First-principles data

crystal & symmetry & theory & result \\
\hline
Cu5Pd6Sb & #65 & r²SCAN & CIE L* 82; CIE a* -1; CIE 1976 b* coordinate 4; C*ab 4 \\
Ga3PtSr & #107 & r²SCAN & unscreened free-electron (Drude) plasma energy 5.69 eV; minimum unscreened ħω_p over polarizations 5.07 eV; lowest plasmon energy 13.30 eV; plasmonic quality factor −ε1/ε2 at 633 nm 0.90; fraction of incident sunlight absorbed by an opaque specimen 32 %; luminous transmittance of a 10 nm thick film 29 % \\
C4CoSc3 & #71 & r²SCAN & ε2^inter(3 eV) 9.3; ε2^inter(5 eV) 7.8 \\
Ge2Ni3Sr & #12 & r²SCAN & real part of the dielectric constant at a wavelength of 633 nm -5.1; ε2 at 633 nm 11 \\